| Crystal | Symmetry | Theory | Result |
|---|---|---|---|
| GeSiSe4 | P21 | r2SCAN+rVV10 | density ρ 4.24 g/cc; energy relative to competing phases 5 meV/atom; cohesive energy 3.68 eV/atom |
| Hg3As4O12Br2 | P-1 | r2SCAN+rVV10 | density ρ 6.35 g/cc; energy relative to competing phases 25 meV/atom; cohesive energy 3.54 eV/atom |
| Hf3Mn3C | Fd-3m | DFT (r2SCAN) | density ρ 10.64 g/cc; energy relative to competing phases 59 meV/atom; cohesive energy 5.59 eV/atom; density of states at the Fermi energy 0.57 per eV per atom |
| intermetallic Mg₇Ga₄ | P-6m2 | DFT (r2SCAN) | density ρ 3.39 g/cc; energy relative to competing phases 12 meV/atom; cohesive energy 2.27 eV/atom; density of states at the Fermi energy 0.28 per eV per atom |